compound  space group  case  theory  E_vac − E_VBM [eV]
Hf2SnSe6  -  sheet  r²SCAN  6.2
KLiO(010) slab  #64  9.5 Å thick layer  r²SCAN  4.0
As₄Ga₄SZn(112̄0) slab  #160  7.9 Å thick layer  HSE06  5.5
In₂SSn(110) slab  #122  8.8 Å thick layer  r2SCAN+D3(BJ)-ATM  4.8
ScTlGeBr6  P312  (11-20) surface, 14.0 Å film  r2SCAN+D3(BJ)-ATM+SOC  6.6
silver zinc phosphate (AgZnPO₄)  #82  (100) surface, 12.8 Å thick layer  GGA-PBEsol  6.9
Rb2SrSnTe4  I-42m  (001) surface, 11.9 Å film  EV93  4.8
EuLiO₂(100) slab  #62  5.6 Å thick layer  r²SCAN  4.3